DFT results

Formula, Symmetry, Case, Method, Volume [Å³ per atom]
AuTlNAs, "R3m, #160", at 3 gigapascals, DFT-r2SCAN, 20.0